Computed values

## zinc-blende AlAs (F-43m), Ta on Al's site
r²SCAN results
distance from the Ta atom to its nearest neighbour, As (charge +2): 2.49 Å
displacement of the Ta atom from the lattice site (charge +2): 0.06 Å
distance from the Ta atom to its nearest neighbour, As (charge +1): 2.52 Å
displacement of the Ta atom from the lattice site (charge +1): 0.06 Å
distance from the Ta atom to its nearest neighbour, As (charge 0): 2.53 Å
displacement of the Ta atom from the lattice site (charge 0): 0.03 Å

## CuAu-ordered GaAlAs<sub>2</sub>, Ta at the Al position (Ta<sub>Al</sub>), ordered alloy
HSE06 results
distance from the Ta atom to its nearest neighbour, As (charge +2): 2.48 Å
displacement of the Ta atom from the lattice site (charge +2): 0.02 Å
distance from the Ta atom to its nearest neighbour, As (charge +1): 2.50 Å
displacement of the Ta atom from the lattice site (charge +1): 0.02 Å
distance from the Ta atom to its nearest neighbour, As (charge 0): 2.51 Å
displacement of the Ta atom from the lattice site (charge 0): 0.02 Å